Calculated properties

fluorinated (-111) face of monoclinic-phase HfO2 carrying 18.3 fluorine atoms per square nanometer, surface Hf atom (bonded to 3 O, 4 F and H; 2.2 Å below the adsorbate-free surface's top heavy atom) beside intact adsorbed trisilylamine, coverage = 0.76/nm2; r2SCAN+rVV10 (remark: the surface is metastable, as it has a lower form; a bond of the surface opens); distance from Hf to its nearest bonded O neighbour: 1.96 Å; longest Hf–O bond: 2.25 Å; distance from Hf to its nearest bonded F neighbour: 2.03 Å; longest Hf–F bond: 2.37 Å; Hf–H bond length: 2.14 Å